Computed values

SCAN run on monoclinic MgCd₂ZnTe₄ [Cm] (remark: doubtful: it includes the strain energy of another functional's geometry) finished: excess enthalpy over a mechanical mixture of Cm Cd₃ZnTe₄ and Cm Mg₃ZnTe₄ = 0.261 meV atom⁻¹